DFT results

At the HSE06 ΔSCF on r²SCAN+rVV10 geometries level, a surface Al atom (bonded to 3 O, and to Ru of the adsorbate; 0.5 Å below the adsorbate-free surface's top heavy atom) beside intact adsorbed RuCp2 on clean amorphous Al2O3 (coverage 0.90 per nm²) (remark: its lab check passed, but had no case like this; one small patch, and a learned potential made the glass; a bond of the surface opens) shows an Al 2p3/2 relative binding energy (substrate line set to zero) of 0.27 eV.